* alpha-cristobalite SiO2 (101) surface carrying 4.9 × 10¹⁴ single silanols/cm², band of the bend of OH bonded to Si (mixed with the Si-O stretch of OH bonded to Si; motion of the slab's own bonds; the 2nd highest in wavenumber of 3 such; one mode per cell) at the reacting site before the step Ge-O-H* + Hf(NMe2)4 → Ge-O-Hf(NMe2)3* + HNMe2 (earlier: GeCl4 binds at O-H and loses Cl as HCl, then H2O replaces the grafted group's Cl with OH, releasing HCl (three times)), 1.6 nm² surface cell: r2SCAN+rVV10 (remark: not checked against measurements) integrated IR absorption intensity per cell, polarised along the surface normal 0.0 km/mol